Computed values

Compound; System; Method; Remark; Result
In-Ga-O in the amorphous phase (In:Ga at. ratio 1:5); "O atom (bonded to 1 In and 2 Ga; 2.48 Å from the defect) at an O vacancy holding one H (charge -1; as H on metal; the missing O was bonded to 1 In and 2 Ga; nearest metals Ga at 1.4 Å, Ga at 1.6 Å, In at 2.4 Å, Ga at 2.9 Å and Ga at 3.4 Å)"; HSE06 on r2SCAN geometries; "such values missed their lab check; a learned potential made the glass; metals trap two of the electrons, and in HSE06 such forms are almost never as stable as charge +1"; ¹⁷O quadrupolar coupling constant C_Q 4.98 MHz
amorphous Ga-Zn oxide (Ga:Zn = 1:1); "O atom (bonded to 3 Ga and 1 Zn; to 2 Ga and 1 Zn without the defect; 2.85 Å from the defect) at an O vacancy (charge 0; the missing O was bonded to 2 Ga and 1 Zn; nearest metals Ga at 1.5 Å, Ga at 1.6 Å, Zn at 2.3 Å, Zn at 3.3 Å and Ga at 3.6 Å)"; HSE06 on r2SCAN geometries; "such values missed their lab check; a learned potential made the glass"; ¹⁷O quadrupolar coupling constant C_Q -3.71 MHz
In-Zn-O in the amorphous phase (In:Zn at. ratio 1:1); "O atom (bonded to 2 In and 2 Zn; 2.87 Å from the defect) at an O vacancy holding two H (charge 0; as two H on metals; the missing O was bonded to 3 In; nearest metals In at 1.9 Å, In at 2.3 Å, In at 2.4 Å, Zn at 3.2 Å and Zn at 3.3 Å)"; HSE06 on r2SCAN geometries; "such values missed their lab check; a learned potential made the glass; includes a lasting rearrangement of the glass"; ¹⁷O quadrupolar coupling constant C_Q 2.10 MHz
amorphous In-Ga-Zn-O (In:Ga:Zn = 1:4:1); "O atom (bonded to 1 In, 1 Ga and 1 Zn; 3.45 Å from the defect) at an O vacancy holding two H (charge +2; as one H on metal and a hydroxyl; the missing O was bonded to 1 In, 1 Ga and 1 Zn; nearest metals Ga at 2.1 Å, Zn at 2.2 Å, In at 2.7 Å, Ga at 2.8 Å and Zn at 3.1 Å)"; r²SCAN; "such values missed their lab check; a learned potential made the glass"; "¹⁷O quadrupolar coupling constant C_Q 5.44 MHz; electric-field-gradient (EFG) asymmetry η 0.88"
In-Ga-O in the amorphous phase (In:Ga at. ratio 2:1); O atom (bonded to 1 In and 2 Ga at 1.84 to 2.20 Å), sample 6, generated by quenching, no defect introduced; r2SCAN with semicore states; "such values missed their lab check; a learned potential made the glass"; ¹⁷O quadrupolar coupling constant C_Q 5.56 MHz
amorphous In-Ga-Zn-O (In:Ga:Zn = 1:3:6); "O atom (bonded to 1 In, 1 Ga and 1 Zn; 3.81 Å from the defect) at interstitial H (charge +1; as a hydroxyl; nearest metals Ga at 2.5 Å, Zn at 2.6 Å, In at 3.0 Å, Zn at 3.0 Å and Zn at 3.1 Å)"; HSE06 on r2SCAN geometries; "such values missed their lab check; a learned potential made the glass"; ¹⁷O quadrupolar coupling constant C_Q 5.27 MHz
amorphous In-Ga-Zn-O (In:Ga:Zn = 4:1:1); "O atom (bonded to 1 In, 1 Ga and 2 Zn; 3.16 Å from the defect) at interstitial H (charge +1; as a hydroxyl; nearest metals Ga at 2.7 Å, Ga at 2.7 Å, In at 2.8 Å, In at 2.8 Å and In at 3.0 Å)"; HSE06 on r2SCAN geometries; "such values missed their lab check; a learned potential made the glass"; ¹⁷O quadrupolar coupling constant C_Q -3.12 MHz
In-Ga-O in the amorphous phase (In:Ga at. ratio 1:2); O atom (bonded to 1 In and 2 Ga at 1.82 to 2.19 Å), sample 7, generated by quenching, no defect introduced; r2SCAN with semicore states; "such values missed their lab check; a learned potential made the glass"; ¹⁷O quadrupolar coupling constant C_Q 5.01 MHz
amorphous In-Ga-Zn-O (In:Ga:Zn = 10:1:1); "O atom (bonded to 2 In and 1 Ga; 2.71 Å from the defect) at an O vacancy with one H 2.5 Å away (charge -1; as H on metal; the missing O was bonded to 3 In and 1 Ga; the metals nearest to the vacant site are Ga at 1.6 Å, In at 2.1 Å, In at 2.2 Å, In at 2.4 Å and In at 3.6 Å)"; LAK on r2SCAN geometries; "such values missed their lab check; a learned potential made the glass; the structure isn't a minimum in HSE06; metals trap two of the electrons, and in HSE06 such forms are almost never as stable as charge +1"; ¹⁷O quadrupolar coupling constant C_Q 3.51 MHz
In-Zn-O in the amorphous phase (In:Zn at. ratio 2:1); O atom (bonded to 3 In and 1 Zn at 2.04 to 2.24 Å), sample 3, generated by quenching, no defect introduced; r2SCAN with semicore states; "such values missed their lab check; a learned potential made the glass"; ¹⁷O quadrupolar coupling constant C_Q -1.30 MHz
Ga-Zn-O in the amorphous phase (Ga:Zn at. ratio 5:1); O atom (bonded to 3 Ga at 1.84 to 1.87 Å), sample 6, generated by quenching, no defect introduced; LAK on r2SCAN geometries; "such values missed their lab check; a learned potential made the glass"; ¹⁷O quadrupolar coupling constant C_Q 4.88 MHz
amorphous In-Ga-Zn oxide (In:Ga:Zn = 1:2:1); "O atom (bonded to 2 Ga and 2 Zn; 2.84 Å from the defect) at an O vacancy holding one H (charge +1; as H on metal; the missing O was bonded to 1 In and 2 Ga; nearest metals Ga at 1.9 Å, In at 2.1 Å, Ga at 2.4 Å, Zn at 2.8 Å and In at 3.6 Å)"; r²SCAN; "such values missed their lab check; a learned potential made the glass"; "¹⁷O quadrupolar coupling constant C_Q -1.39 MHz; electric-field-gradient (EFG) asymmetry η 0.78"